According to TASK on r2SCAN+rVV10 geometries, a shorted capacitor of polar (Pca21) Hf0.5Zr0.5O2 (001) between Si-ended CoSi2(001) electrodes (8 cation planes thick, ordered alloy, fluorite-type CoSi2 strained to fit the film, abrupt single-domain model, polarization counted from cubic fluorite, with 1/2 F added for each outermost cation at its top interface, at the top electrode) (remark: the same calculation in r2SCAN+rVV10 missed its lab check; the electrode is strained by up to 5.1%; an electrode reconstructed; includes any change in the interface's bonding) has an electron barrier change ΔΦn upon polarization switching (away from the electrode minus toward it) of 0.07 eV.
At the TASK on r2SCAN+rVV10 geometries level, an orthorhombic (Pca2_1) Hf0.5Zr0.5O2(001) ferroelectric capacitor with Mo(110) electrodes at zero bias (bcc molybdenum constrained to the film's in-plane cell, ordered alloy 8 cationic layers thick held at -2% biaxial strain, one domain, sharp interfaces, polarization defined against the cubic fluorite parent) (remark: the same calculation in r2SCAN+rVV10 missed its lab check; includes any change in the interface's bonding) shows an electron barrier change ΔΦn upon polarization switching (away from the electrode minus toward it) of -0.27 eV.
At the PBEsol with a finer k-mesh on r2SCAN+rVV10 geometries level, a ferroelectric Pca2_1 Hf0.5Zr0.5O2(001) film sandwiched between N-terminated TiN(111) electrodes under short-circuit conditions (8 cation planes thick, ordered alloy, rock-salt TiN strained to fit the film, abrupt single-domain model, polarization counted from cubic fluorite, with 1 O added for each outermost cation at its top interface, at the top electrode) (remark: the same calculation in r2SCAN+rVV10 missed its lab check; an electrode reconstructed; sensitive to spin; includes any change in the interface's bonding) shows an electron barrier change ΔΦn upon polarization switching (away from the electrode minus toward it) of 1.38 eV.